Relaxed structures from a DFT study of Ti(N(CH3)2)3Cp adsorbed on Si-terminated C54-TiSi2(111) precovered with 2.8 (Cp) per nm²

They can include metastable forms and reference structures, such as a clean host or a free molecule. Learned potentials proposed many of the starting structures, and made any amorphous part.

A slab (C25H25Si64Ti32), relaxed in rev-vdW-DF2 with the first 40 atoms held:
146
Lattice="13.9682 0 0 -5.9337 13.0041 0 0 0 25" pbc="T T F"
Si 10.981 0.555 6
Si 1.509 2.181 6
Si 6.006 3.806 6
Si 10.502 5.432 6
Si 1.03 7.057 6
Si 5.526 8.683 6
Si -3.946 10.308 6
Si 0.551 11.934 6
Si 8.08 1.548 6.934
Si -1.392 3.174 6.934
Si 3.104 4.799 6.934
Si 7.601 6.425 6.934
Si -1.871 8.05 6.934
Si 2.625 9.676 6.934
Si 7.122 11.301 6.934
Si -2.35 12.927 6.934
Ti 13.449 0.798 7.256
Ti 3.977 2.423 7.256
Ti 8.473 4.049 7.256
Ti -0.999 5.674 7.256
Ti 3.498 7.3 7.256
Ti 7.994 8.925 7.256
Ti -1.478 10.551 7.256
Ti 3.019 12.176 7.256
Ti 6.051 0.165 8.19
Ti 10.548 1.791 8.19
Ti 1.076 3.416 8.19
Ti 5.572 5.042 8.19
Ti 10.068 6.667 8.19
Ti 0.597 8.293 8.19
Ti 5.093 9.918 8.19
Ti -4.379 11.544 8.19
Si 1.948 1.04 8.512
Si 6.445 2.666 8.512
Si 10.941 4.291 8.512
Si 1.469 5.917 8.512
Si 5.965 7.542 8.512
Si -3.506 9.168 8.512
Si 0.99 10.793 8.512
Si 5.486 12.419 8.512
Si 8.502 0.449 9.443
Si 8.012 5.324 9.45
Si -1.47 6.972 9.449
Si 12.994 2.079 9.467
Si 3.54 3.715 9.458
Si 3.04 8.572 9.455
Si 7.543 10.205 9.455
Si -1.942 11.842 9.451
Si 4.342 1.301 9.736
Si 8.843 2.915 9.732
Si -0.634 4.54 9.725
Si 8.362 7.782 9.715
Si -1.11 9.432 9.748
Si 3.374 11.034 9.709
Si 7.871 12.681 9.737
Si 3.87 6.179 9.762
Si 1.45 2.283 10.532
Si 5.443 8.785 10.543
Si 0.483 12.037 10.547
Si 10.909 0.687 10.574
Si 5.951 3.934 10.582
Si 10.401 5.549 10.569
Si 0.982 7.166 10.589
Si -3.983 10.411 10.569
Ti 6.354 6.416 11.12
Ti 1.365 9.652 11.103
Ti 5.865 11.294 11.148
Ti -3.612 12.892 11.141
Ti 6.828 1.526 11.153
Ti 11.311 3.169 11.173
Ti 1.877 4.778 11.18
Ti -3.111 8.023 11.194
Ti 8.376 4.12 11.909
Ti -1.147 5.756 11.865
Ti 7.94 8.992 11.877
Ti 2.94 12.275 11.857
Ti 13.342 0.846 11.991
Ti 3.943 2.517 11.951
Ti 3.393 7.363 12.015
Ti -1.54 10.599 12
Si 4.745 0.145 12.176
Si -0.28 3.433 12.236
Si 8.803 6.616 12.247
Si -0.593 8.212 12.231
Si 3.756 9.934 12.219
Si 8.354 11.484 12.191
Si 9.312 1.757 12.258
Si 4.41 4.999 12.264
Si 1.603 2.094 12.871
Si 5.672 8.625 12.89
Si 0.713 11.808 12.901
Si 11.026 0.168 13.016
Si 1.058 6.552 13.042
Si -3.879 9.963 13.022
Si 6.162 3.423 13.096
Si 10.599 5.18 13.094
H 2.43 8.723 14.538
H -1.731 11.638 14.553
H 12.925 1.871 14.697
C 12.744 0.802 14.783
C 2.51 7.664 14.776
C -2.039 10.62 14.774
H 3.578 3.141 14.877
C 7.757 12.79 14.923
H -5.133 12.929 14.85
C 11.414 0.208 15.006
C 4.449 2.51 15.038
C 1.359 6.768 15.029
H -0.127 9.543 15.006
C -3.431 10.204 15.004
C 5.846 2.977 15.054
C 10.541 5.163 15.09
C 3.669 6.962 15.1
H 4.684 7.354 15.061
C -1.214 9.541 15.076
H 10.387 6.246 15.218
H 3.545 0.534 15.349
C 4.438 1.157 15.308
C 7.078 11.576 15.279
H 10.592 0.794 15.427
C 6.631 1.798 15.425
H 8.399 4.463 15.372
H 0.415 7.168 15.411
H 7.545 10.602 15.418
H -4.18 10.917 15.36
C 5.724 11.827 15.358
H 7.715 1.789 15.524
H 6.084 3.938 15.532
H -1.198 5.005 15.533
C -2.028 8.461 15.545
C -3.35 8.861 15.539
C 5.787 0.722 15.557
C 9.453 4.302 15.594
C 1.931 5.554 15.587
C 3.302 5.676 15.611
H 4.945 11.098 15.574
C 11.769 4.603 15.69
H -1.67 7.479 15.848
H 9.755 8.267 15.838
H 0.151 12.708 15.806
H 1.353 4.683 15.896
H 4.004 4.927 15.965
C 9.999 3.312 16.364
C 11.434 3.499 16.423
H 9.452 2.521 16.878
H 12.124 2.855 16.967

A slab (C25H25Si64Ti32), relaxed in rev-vdW-DF2 with the first 40 atoms held:
146
Lattice="13.9682 0 0 -5.9337 13.0041 0 0 0 25" pbc="T T F"
Si 10.981 0.555 6
Si 1.509 2.181 6
Si 6.006 3.806 6
Si 10.502 5.432 6
Si 1.03 7.057 6
Si 5.526 8.683 6
Si -3.946 10.308 6
Si 0.551 11.934 6
Si 8.08 1.548 6.934
Si -1.392 3.174 6.934
Si 3.104 4.799 6.934
Si 7.601 6.425 6.934
Si -1.871 8.05 6.934
Si 2.625 9.676 6.934
Si 7.122 11.301 6.934
Si -2.35 12.927 6.934
Ti 13.449 0.798 7.256
Ti 3.977 2.423 7.256
Ti 8.473 4.049 7.256
Ti -0.999 5.674 7.256
Ti 3.498 7.3 7.256
Ti 7.994 8.925 7.256
Ti -1.478 10.551 7.256
Ti 3.019 12.176 7.256
Ti 6.051 0.165 8.19
Ti 10.548 1.791 8.19
Ti 1.076 3.416 8.19
Ti 5.572 5.042 8.19
Ti 10.068 6.667 8.19
Ti 0.597 8.293 8.19
Ti 5.093 9.918 8.19
Ti -4.379 11.544 8.19
Si 1.948 1.04 8.512
Si 6.445 2.666 8.512
Si 10.941 4.291 8.512
Si 1.469 5.917 8.512
Si 5.965 7.542 8.512
Si -3.506 9.168 8.512
Si 0.99 10.793 8.512
Si 5.486 12.419 8.512
Si 8.502 0.446 9.445
Si -1.469 6.971 9.45
Si 12.994 2.079 9.457
Si 3.534 3.707 9.456
Si 8.012 5.321 9.451
Si 3.038 8.573 9.456
Si 7.538 10.205 9.457
Si -1.941 11.839 9.451
Si 4.341 1.29 9.723
Si 8.844 2.913 9.725
Si -0.643 4.54 9.724
Si 8.365 7.78 9.72
Si -1.109 9.436 9.746
Si 3.377 11.031 9.713
Si 7.872 12.681 9.742
Si 3.868 6.178 9.757
Si 0.474 12.031 10.546
Si 10.917 0.681 10.57
Si 1.44 2.278 10.554
Si 5.942 3.925 10.58
Si 10.396 5.554 10.592
Si 0.977 7.169 10.579
Si 5.449 8.775 10.55
Si -3.986 10.421 10.564
Ti 6.828 1.525 11.146
Ti 11.317 3.158 11.139
Ti 6.364 6.405 11.137
Ti 1.368 9.65 11.117
Ti -3.606 12.897 11.141
Ti 1.87 4.781 11.173
Ti -3.114 8.039 11.177
Ti 5.865 11.29 11.16
Ti 3.931 2.523 11.886
Ti 8.362 4.118 11.896
Ti -1.156 5.76 11.878
Ti 7.941 8.985 11.877
Ti 2.947 12.271 11.859
Ti 13.354 0.857 11.998
Ti 3.401 7.348 12.015
Ti -1.55 10.618 11.997
Si 4.736 0.17 12.2
Si 9.303 1.762 12.233
Si -0.26 3.431 12.213
Si -0.602 8.228 12.223
Si 3.756 9.928 12.224
Si 8.354 11.485 12.196
Si 4.4 4.98 12.261
Si 8.84 6.601 12.294
Si 1.646 2.115 12.91
Si 5.672 8.623 12.903
Si 0.706 11.857 12.902
Si 11.024 0.206 13.021
Si 1.062 6.608 13.029
Si -3.889 9.954 13.013
Si 6.138 3.409 13.117
Si 10.623 5.124 13.133
H 2.858 8.494 14.616
H -1.927 11.76 14.619
H 12.964 1.881 14.749
H 10.412 3.348 14.749
C 2.75 7.419 14.749
C -2.135 10.7 14.748
C 12.744 0.819 14.823
C 3.775 6.488 14.943
H 4.841 6.696 14.872
C -1.209 9.671 14.929
H -0.128 9.776 14.858
H -5.157 12.89 14.888
C 11.397 0.26 15.026
C 10.704 4.384 14.997
C 1.468 6.737 15.016
C -3.477 10.144 14.989
C 7.729 12.78 14.953
C 6.167 3.04 15.098
H -1.01 4.103 15.135
H 4.055 2.19 15.293
C -1.917 8.485 15.316
C 7.015 11.582 15.287
C 5.128 2.029 15.39
C 7.439 2.36 15.418
H 8.415 2.836 15.372
C 3.192 5.252 15.377
H 0.621 7.275 15.449
C -3.264 8.769 15.393
H 7.453 10.593 15.413
H -4.278 10.759 15.406
C 5.668 11.87 15.365
H 10.584 0.856 15.45
H 6.027 4.052 15.512
C 1.825 5.4 15.452
H -1.483 7.501 15.481
H 3.741 4.342 15.598
C -1.91 4.529 15.577
H 9.915 8.057 15.63
H 4.868 11.159 15.567
H 1.111 4.63 15.739
C 5.745 0.861 15.757
C 7.175 1.065 15.768
H 8.742 5.198 15.825
C 9.822 5.108 15.937
H 7.914 0.304 16.02
H -0.687 12.932 16.019
C -1.992 5.296 16.703
C 10.59 5.657 16.925
H -1.158 5.599 17.338
H 10.231 6.277 17.746

A slab (C25H25Si64Ti32), relaxed in rev-vdW-DF2 with the first 40 atoms held:
146
Lattice="13.9682 0 0 -5.9337 13.0041 0 0 0 25" pbc="T T F"
Si 10.981 0.555 6
Si 1.509 2.181 6
Si 6.006 3.806 6
Si 10.502 5.432 6
Si 1.03 7.057 6
Si 5.526 8.683 6
Si -3.946 10.308 6
Si 0.551 11.934 6
Si 8.08 1.548 6.934
Si -1.392 3.174 6.934
Si 3.104 4.799 6.934
Si 7.601 6.425 6.934
Si -1.871 8.05 6.934
Si 2.625 9.676 6.934
Si 7.122 11.301 6.934
Si -2.35 12.927 6.934
Ti 13.449 0.798 7.256
Ti 3.977 2.423 7.256
Ti 8.473 4.049 7.256
Ti -0.999 5.674 7.256
Ti 3.498 7.3 7.256
Ti 7.994 8.925 7.256
Ti -1.478 10.551 7.256
Ti 3.019 12.176 7.256
Ti 6.051 0.165 8.19
Ti 10.548 1.791 8.19
Ti 1.076 3.416 8.19
Ti 5.572 5.042 8.19
Ti 10.068 6.667 8.19
Ti 0.597 8.293 8.19
Ti 5.093 9.918 8.19
Ti -4.379 11.544 8.19
Si 1.948 1.04 8.512
Si 6.445 2.666 8.512
Si 10.941 4.291 8.512
Si 1.469 5.917 8.512
Si 5.965 7.542 8.512
Si -3.506 9.168 8.512
Si 0.99 10.793 8.512
Si 5.486 12.419 8.512
Si 8.504 0.447 9.443
Si 8.008 5.324 9.449
Si 12.994 2.08 9.466
Si 3.538 3.708 9.455
Si -1.469 6.972 9.45
Si 3.039 8.571 9.456
Si 7.543 10.207 9.455
Si -1.941 11.838 9.451
Si 4.343 1.292 9.725
Si 8.84 2.915 9.731
Si -0.634 4.537 9.726
Si 8.362 7.783 9.715
Si -1.109 9.432 9.749
Si 3.376 11.032 9.709
Si 7.872 12.682 9.741
Si 3.87 6.175 9.761
Si 1.443 2.278 10.547
Si 5.446 8.783 10.542
Si 0.477 12.034 10.547
Si 10.915 0.69 10.573
Si 5.945 3.93 10.591
Si 10.398 5.548 10.567
Si 0.982 7.169 10.585
Si -3.978 10.413 10.573
Ti 6.829 1.523 11.142
Ti 6.353 6.415 11.119
Ti 1.366 9.652 11.109
Ti -3.603 12.894 11.143
Ti 11.317 3.171 11.177
Ti 1.879 4.779 11.175
Ti -3.109 8.021 11.2
Ti 5.867 11.293 11.15
Ti 3.936 2.52 11.899
Ti 8.359 4.118 11.912
Ti -1.14 5.756 11.865
Ti 7.943 8.995 11.876
Ti 2.946 12.272 11.855
Ti 13.355 0.852 11.999
Ti 3.405 7.353 12.017
Ti -1.544 10.608 12
Si 4.747 0.164 12.196
Si 9.311 1.757 12.248
Si -0.262 3.431 12.232
Si 8.794 6.615 12.248
Si -0.594 8.218 12.237
Si 3.755 9.931 12.219
Si 8.36 11.486 12.192
Si 4.419 4.981 12.28
Si 1.638 2.112 12.899
Si 5.676 8.638 12.889
Si 0.715 11.836 12.902
Si 11.028 0.177 13.012
Si 1.069 6.57 13.032
Si -3.879 9.953 13.026
Si 6.143 3.373 13.129
Si 10.592 5.183 13.08
H -1.777 11.695 14.516
H 2.572 8.654 14.56
H 12.942 1.88 14.675
C 2.604 7.582 14.748
C -2.052 10.669 14.749
C 12.756 0.812 14.764
H -5.123 12.934 14.839
C 7.768 12.797 14.911
C 11.425 0.225 15
C 1.416 6.742 15.018
C 3.736 6.808 15.007
H 4.768 7.148 14.954
H -0.108 9.648 14.984
C -3.43 10.22 15.003
C 6.018 2.919 15.083
C 10.661 5.241 15.075
C -1.194 9.619 15.062
H 3.743 2.762 15.242
H 10.469 6.32 15.175
H 8.085 2.001 15.305
C 4.711 2.279 15.349
C 7.085 11.59 15.281
H 10.609 0.819 15.422
C 7.009 1.868 15.389
H -1.048 5.195 15.359
H 0.506 7.183 15.434
H 7.547 10.616 15.428
H -4.192 10.919 15.357
C 5.732 11.848 15.365
H 6.192 3.908 15.539
H 8.58 4.455 15.528
C 1.94 5.482 15.52
C 3.315 5.527 15.489
C -2.014 4.752 15.597
C -1.974 8.527 15.562
C -3.306 8.89 15.563
H 4.952 11.123 15.592
C 6.346 0.721 15.74
C 4.925 0.978 15.72
C 9.654 4.345 15.673
H 1.328 4.633 15.82
H 3.987 4.727 15.783
H -1.585 7.561 15.882
H 9.82 8.28 15.887
H 4.148 0.257 15.971
H 0.876 12.774 15.998
C 10.298 3.396 16.419
C 11.724 3.648 16.371
H 12.48 3.048 16.877
H 9.823 2.593 16.982

A slab (C25H25Si64Ti32), relaxed in rev-vdW-DF2 with the first 40 atoms held:
146
Lattice="13.9682 0 0 -5.9337 13.0041 0 0 0 25" pbc="T T F"
Si 10.981 0.555 6
Si 1.509 2.181 6
Si 6.006 3.806 6
Si 10.502 5.432 6
Si 1.03 7.057 6
Si 5.526 8.683 6
Si -3.946 10.308 6
Si 0.551 11.934 6
Si 8.08 1.548 6.934
Si -1.392 3.174 6.934
Si 3.104 4.799 6.934
Si 7.601 6.425 6.934
Si -1.871 8.05 6.934
Si 2.625 9.676 6.934
Si 7.122 11.301 6.934
Si -2.35 12.927 6.934
Ti 13.449 0.798 7.256
Ti 3.977 2.423 7.256
Ti 8.473 4.049 7.256
Ti -0.999 5.674 7.256
Ti 3.498 7.3 7.256
Ti 7.994 8.925 7.256
Ti -1.478 10.551 7.256
Ti 3.019 12.176 7.256
Ti 6.051 0.165 8.19
Ti 10.548 1.791 8.19
Ti 1.076 3.416 8.19
Ti 5.572 5.042 8.19
Ti 10.068 6.667 8.19
Ti 0.597 8.293 8.19
Ti 5.093 9.918 8.19
Ti -4.379 11.544 8.19
Si 1.948 1.04 8.512
Si 6.445 2.666 8.512
Si 10.941 4.291 8.512
Si 1.469 5.917 8.512
Si 5.965 7.542 8.512
Si -3.506 9.168 8.512
Si 0.99 10.793 8.512
Si 5.486 12.419 8.512
Si 8.505 0.446 9.445
Si 7.534 10.22 9.45
Si -1.945 11.843 9.449
Si 12.992 2.083 9.464
Si 3.539 3.707 9.455
Si 8.011 5.331 9.456
Si -1.45 6.969 9.466
Si 3.057 8.579 9.453
Si 4.345 1.295 9.724
Si 8.836 2.914 9.733
Si -0.633 4.54 9.732
Si 8.364 7.789 9.72
Si 3.381 11.034 9.705
Si 7.882 12.685 9.743
Si 3.882 6.175 9.762
Si -1.114 9.442 9.756
Si 1.441 2.277 10.541
Si 1.001 7.162 10.541
Si 0.473 12.025 10.542
Si 10.917 0.682 10.567
Si 5.947 3.941 10.595
Si 10.411 5.548 10.569
Si 5.464 8.809 10.563
Si -3.99 10.421 10.575
Ti 6.831 1.517 11.134
Ti 1.382 9.647 11.138
Ti -3.607 12.901 11.137
Ti 11.313 3.164 11.176
Ti 1.871 4.759 11.15
Ti 6.356 6.434 11.159
Ti -3.133 8.026 11.189
Ti 5.876 11.295 11.166
Ti 3.929 2.523 11.896
Ti 8.368 4.119 11.925
Ti -1.123 5.768 11.888
Ti 7.884 8.994 11.878
Ti 2.96 12.247 11.862
Ti 13.364 0.862 11.99
Ti 3.451 7.356 12.015
Ti -1.57 10.644 12.007
Si 4.745 0.183 12.2
Si 9.295 1.753 12.24
Si -0.26 3.436 12.23
Si 8.802 6.619 12.247
Si -0.72 8.292 12.214
Si 3.858 9.886 12.192
Si 8.362 11.486 12.21
Si 4.431 4.972 12.293
Si 1.64 2.099 12.888
Si 1.074 6.815 12.88
Si 0.714 11.857 12.893
Si 11.033 0.22 13.01
Si -3.9 9.941 13.023
Si 6.147 3.335 13.121
Si 10.611 5.18 13.078
Si 5.681 8.449 13.076
H -1.929 11.764 14.539
H 2.955 8.376 14.641
H 13.016 1.932 14.667
C -2.124 10.708 14.715
C 12.787 0.874 14.78
H -0.103 9.806 14.844
C 3.805 7.75 14.912
C -1.182 9.7 14.941
H -5.132 12.912 14.893
C 11.431 0.349 15.001
C 5.195 8.231 15.04
C -3.454 10.153 15.016
C 7.753 12.827 14.963
H 7.844 1.371 15.139
C 6.099 2.823 15.068
C 10.568 5.216 15.069
H 10.593 6.31 15.176
C 6.776 1.531 15.273
H 8.338 4.865 15.29
H 2.882 5.795 15.34
C 3.764 6.436 15.341
H 10.63 0.985 15.385
C 4.682 2.556 15.384
H 3.887 3.299 15.355
C -1.863 8.54 15.435
H 5.38 9.253 15.394
H -4.256 10.783 15.411
C 7.016 11.658 15.351
C 5.674 11.976 15.41
H 6.577 3.695 15.532
C 9.345 4.54 15.547
C -3.213 8.818 15.519
H 7.445 10.673 15.532
C 5.841 0.593 15.625
H -1.237 4.731 15.579
C 4.541 1.223 15.677
C 11.678 4.48 15.7
C 5.922 7.13 15.658
H -1.383 7.595 15.683
H 4.851 11.306 15.656
C 5.066 6.065 15.816
H 0.104 12.548 15.844
H 3.604 0.72 15.917
H 6.98 7.156 15.921
H 9.969 8.148 15.864
H 5.317 5.101 16.248
C 9.711 3.48 16.332
C 11.155 3.449 16.433
H 9.033 2.776 16.816
H 11.725 2.716 17.003

A slab (C36H48N3Si64Ti33), relaxed in rev-vdW-DF2 with the first 40 atoms held:
184
Lattice="13.9682 0 0 -5.9337 13.0041 0 0 0 30" pbc="T T F"
Si 10.981 0.555 6
Si 1.509 2.181 6
Si 6.006 3.806 6
Si 10.502 5.432 6
Si 1.03 7.057 6
Si 5.526 8.683 6
Si -3.946 10.308 6
Si 0.551 11.934 6
Si 8.08 1.548 6.934
Si -1.392 3.174 6.934
Si 3.104 4.799 6.934
Si 7.601 6.425 6.934
Si -1.871 8.05 6.934
Si 2.625 9.676 6.934
Si 7.122 11.301 6.934
Si -2.35 12.927 6.934
Ti 13.449 0.798 7.256
Ti 3.977 2.423 7.256
Ti 8.473 4.049 7.256
Ti -0.999 5.674 7.256
Ti 3.498 7.3 7.256
Ti 7.994 8.925 7.256
Ti -1.478 10.551 7.256
Ti 3.019 12.176 7.256
Ti 6.051 0.165 8.19
Ti 10.548 1.791 8.19
Ti 1.076 3.416 8.19
Ti 5.572 5.042 8.19
Ti 10.068 6.667 8.19
Ti 0.597 8.293 8.19
Ti 5.093 9.918 8.19
Ti -4.379 11.544 8.19
Si 1.948 1.04 8.512
Si 6.445 2.666 8.512
Si 10.941 4.291 8.512
Si 1.469 5.917 8.512
Si 5.965 7.542 8.512
Si -3.506 9.168 8.512
Si 0.99 10.793 8.512
Si 5.486 12.419 8.512
Si 8.501 0.447 9.445
Si -1.468 6.971 9.45
Si 12.993 2.08 9.456
Si 3.534 3.708 9.456
Si 8.012 5.321 9.452
Si 3.038 8.573 9.457
Si 7.538 10.205 9.457
Si -1.94 11.839 9.45
Si 4.34 1.29 9.723
Si 8.843 2.913 9.724
Si -0.643 4.541 9.723
Si 8.365 7.779 9.721
Si -1.108 9.436 9.747
Si 3.377 11.031 9.711
Si 7.872 12.682 9.741
Si 3.868 6.179 9.756
Si 0.473 12.032 10.544
Si 10.916 0.681 10.566
Si 1.441 2.278 10.557
Si 5.941 3.925 10.576
Si 10.398 5.555 10.591
Si 0.976 7.171 10.58
Si 5.449 8.774 10.552
Si -3.984 10.421 10.561
Ti 6.827 1.529 11.15
Ti 11.317 3.159 11.141
Ti 6.365 6.402 11.146
Ti 1.369 9.652 11.119
Ti -3.606 12.897 11.14
Ti 1.869 4.782 11.173
Ti -3.112 8.039 11.181
Ti 5.864 11.289 11.157
Ti 3.93 2.525 11.888
Ti 8.374 4.117 11.899
Ti -1.15 5.761 11.878
Ti 7.941 8.984 11.877
Ti 2.945 12.271 11.856
Ti 13.353 0.855 12
Ti 3.402 7.354 12.012
Ti -1.549 10.622 11.995
Si 4.733 0.172 12.199
Si 9.301 1.76 12.231
Si -0.256 3.427 12.207
Si -0.602 8.232 12.229
Si 3.757 9.93 12.224
Si 8.352 11.484 12.191
Si 4.387 4.987 12.257
Si 8.842 6.603 12.298
Si 1.65 2.112 12.917
Si 5.672 8.624 12.906
Si 0.705 11.862 12.899
Si 11.02 0.206 13.014
Si 1.068 6.615 13.029
Si -3.888 9.954 13.007
Si 6.131 3.438 13.1
Si 10.629 5.124 13.13
H 2.89 8.484 14.621
H -1.981 11.813 14.623
H 12.953 1.868 14.725
C 12.727 0.807 14.811
H 10.503 3.366 14.78
C 2.772 7.41 14.754
C -2.166 10.749 14.76
H -5.182 12.861 14.85
H 4.855 6.668 14.88
H -0.14 9.867 14.887
C 7.705 12.76 14.931
C 11.379 0.26 15.025
H -0.918 4.154 15.031
C 10.79 4.408 15.006
C 3.787 6.469 14.95
C 1.482 6.741 15.014
C -1.22 9.741 14.954
C -3.498 10.161 14.983
C 6.233 3.115 15.092
H 4.166 2.174 15.348
C 7.544 2.484 15.349
H 8.495 3.005 15.3
C -1.904 8.541 15.339
C 6.984 11.568 15.269
H 10.568 0.863 15.444
C 5.249 2.053 15.373
C 3.192 5.239 15.384
H 0.639 7.288 15.444
C -3.258 8.793 15.399
H 7.412 10.573 15.384
H -4.325 10.753 15.381
C 5.64 11.868 15.363
H 6.055 4.119 15.505
C -1.798 4.578 15.513
C 1.826 5.401 15.453
H -1.448 7.569 15.509
C 7.346 1.161 15.644
H 3.727 4.321 15.613
H 9.934 8.065 15.627
H 4.835 11.164 15.571
C 5.929 0.895 15.663
H 1.107 4.633 15.734
H 8.123 0.42 15.834
H 8.864 5.205 15.93
H -0.458 12.938 15.903
C 9.949 5.13 15.983
H 0.968 1.912 16.329
H -3.457 12.686 16.544
C -1.831 5.359 16.634
C 10.759 5.702 16.924
C 1.807 1.769 17.008
C 2.585 0.591 17.13
H -0.971 5.681 17.221
H 12.388 2.153 17.318
H -5.116 11.448 17.528
H 10.435 6.328 17.755
C 2.276 2.703 17.966
H 1.886 3.703 18.142
H 5.958 12.871 18.082
C 3.537 0.797 18.164
H -0.363 3.118 18.198
H -3.753 10.46 18.15
C 12.855 2.326 18.31
C -4.715 10.948 18.421
H 4.276 0.072 18.502
C 3.348 2.101 18.674
H 8.542 10.139 18.685
N 13.432 1.111 18.855
C 12.391 0.112 19.043
H 12.056 2.717 18.972
Ti 1.338 0.791 19.216
H 3.915 2.566 19.476
N -4.575 11.884 19.52
H 6.873 12.196 19.468
H 11.604 0.49 19.728
H -3.307 10.641 20.693
C -4.27 11.191 20.756
N 1.505 1.42 21.036
H 8.918 10.438 20.989
H 3.546 0.889 21.209
H -0.497 2.019 21.278
H -4.215 11.897 21.592
C 2.761 1.426 21.76
C 0.455 2.043 21.821
H 3.121 2.457 21.962
H 0.698 3.099 22.06
H 2.65 0.927 22.744
H 0.321 1.52 22.79

A slab (C36H48N3Si64Ti33), relaxed in rev-vdW-DF2 with the first 40 atoms held:
184
Lattice="13.9682 0 0 -5.9337 13.0041 0 0 0 30" pbc="T T F"
Si 10.981 0.555 6
Si 1.509 2.181 6
Si 6.006 3.806 6
Si 10.502 5.432 6
Si 1.03 7.057 6
Si 5.526 8.683 6
Si -3.946 10.308 6
Si 0.551 11.934 6
Si 8.08 1.548 6.934
Si -1.392 3.174 6.934
Si 3.104 4.799 6.934
Si 7.601 6.425 6.934
Si -1.871 8.05 6.934
Si 2.625 9.676 6.934
Si 7.122 11.301 6.934
Si -2.35 12.927 6.934
Ti 13.449 0.798 7.256
Ti 3.977 2.423 7.256
Ti 8.473 4.049 7.256
Ti -0.999 5.674 7.256
Ti 3.498 7.3 7.256
Ti 7.994 8.925 7.256
Ti -1.478 10.551 7.256
Ti 3.019 12.176 7.256
Ti 6.051 0.165 8.19
Ti 10.548 1.791 8.19
Ti 1.076 3.416 8.19
Ti 5.572 5.042 8.19
Ti 10.068 6.667 8.19
Ti 0.597 8.293 8.19
Ti 5.093 9.918 8.19
Ti -4.379 11.544 8.19
Si 1.948 1.04 8.512
Si 6.445 2.666 8.512
Si 10.941 4.291 8.512
Si 1.469 5.917 8.512
Si 5.965 7.542 8.512
Si -3.506 9.168 8.512
Si 0.99 10.793 8.512
Si 5.486 12.419 8.512
Si 8.016 5.323 9.449
Si -1.469 6.946 9.445
Si 8.502 0.456 9.45
Si 12.999 2.075 9.462
Si 3.523 3.706 9.468
Si 3.047 8.583 9.453
Si 7.556 10.199 9.459
Si -1.921 11.824 9.451
Si 4.356 1.284 9.743
Si 8.852 2.921 9.74
Si -0.633 4.538 9.722
Si 3.863 6.173 9.746
Si 8.364 7.783 9.721
Si -1.11 9.41 9.702
Si 3.378 11.048 9.735
Si 7.879 12.666 9.746
Si 5.462 8.784 10.529
Si -4.005 10.414 10.537
Si 10.908 0.681 10.605
Si 1.438 2.3 10.604
Si 5.956 3.914 10.598
Si 10.405 5.54 10.595
Si 0.964 7.165 10.554
Si 0.474 12.052 10.601
Ti 6.843 1.526 11.139
Ti 6.352 6.406 11.105
Ti -3.129 8.025 11.115
Ti 1.367 9.636 11.131
Ti 5.864 11.27 11.143
Ti 11.336 3.168 11.157
Ti 1.869 4.799 11.173
Ti -3.588 12.898 11.155
Ti 13.299 0.888 11.919
Ti 3.866 2.45 11.932
Ti 8.357 4.119 11.935
Ti -1.131 5.738 11.886
Ti 7.967 9.015 11.883
Ti -1.542 10.622 11.857
Ti 2.874 12.261 11.918
Ti 3.444 7.341 12.001
Si -0.671 8.254 12.2
Si 3.77 9.923 12.206
Si 8.255 11.564 12.241
Si 4.867 0.08 12.284
Si 9.347 1.724 12.256
Si -0.129 3.369 12.268
Si 4.413 4.929 12.256
Si 8.817 6.63 12.296
Si 5.688 8.572 12.862
Si -3.824 10.201 12.887
Si 1.079 6.769 12.991
Si 11.085 0.198 13.177
Si 1.606 1.845 13.158
Si 6.132 3.386 13.186
Si 10.626 5.261 13.162
Si 0.658 11.492 13.15
H 3.309 8.453 14.643
H 0.364 9.632 14.595
H 9.52 2.917 14.687
H 11.767 3.055 14.694
C 2.982 7.42 14.721
H 0.257 0.513 14.791
H 6.941 0.692 14.796
H 4.751 2.237 14.847
H 4.878 6.282 14.774
H -1.206 6.701 14.829
H 6.08 10.639 14.817
H -3.209 12.408 14.816
H 8.446 4.319 14.88
C 3.793 6.29 14.852
H 7.236 6.653 14.92
H 7.951 9.016 14.918
C 1.192 1.067 14.972
C 5.771 2.638 15.017
C 1.598 7.014 14.979
C 0.58 10.647 14.974
H 3.824 12.15 14.996
H -1.311 4.545 15.083
N 10.532 4.763 15.056
H -2.678 8.897 15.054
C 4.851 12.536 15.063
C 9.374 3.855 15.249
C 2.966 5.179 15.226
C 2.393 0.298 15.341
C 11.758 3.963 15.323
H 3.285 4.147 15.344
C 5.94 11.582 15.343
C 6.731 1.574 15.4
C 1.666 5.619 15.355
H 0.869 7.713 15.394
H 2.796 10.399 15.45
H 0.809 4.993 15.59
H -1.524 11.262 15.58
C -1.579 7.104 15.769
C 1.822 10.76 15.772
C 1.146 2.179 15.936
C -2.366 8.268 15.886
C 8.439 8.883 15.905
H 9.315 9.54 15.936
C -0.472 11.203 15.852
C 11.002 0.637 16.016
H 0.346 2.914 15.976
C 7.583 6.663 15.973
H 10.329 1.482 16.129
N 8.782 7.493 16.113
C 5.826 3.594 16.154
H 5.228 4.496 16.245
H 9.239 3.612 16.313
H 7.757 5.624 16.287
C 6.761 12.126 16.297
C 3.036 0.954 16.36
H 11.797 3.631 16.373
C 7.279 1.879 16.61
Ti 10.266 6.396 16.553
H 6.762 7.062 16.601
C 12.15 0.393 16.719
C 2.258 2.114 16.734
H 7.711 9.218 16.67
H 7.69 11.696 16.671
H 3.996 0.676 16.794
C 1.529 11.366 16.959
C 0.105 11.639 17.009
H 8.016 1.277 17.143
C 6.715 3.128 17.079
C -1.41 6.551 17.07
H -0.859 5.646 17.318
C -2.705 8.43 17.257
H 12.602 1.043 17.469
H 2.535 2.826 17.512
H -3.316 9.223 17.68
H 2.245 11.611 17.745
H -0.408 12.126 17.838
H 6.964 3.615 18.023
C -2.101 7.377 17.989
N 9.64 5.481 18.139
H 11.309 4.172 18.215
H 7.968 6.719 18.531
C 10.459 4.5 18.829
C 8.603 5.978 19.029
H 9.863 3.599 19.074
H -2.174 7.221 19.062
H 7.961 5.151 19.39
H 10.863 4.897 19.784
H 9.048 6.454 19.926
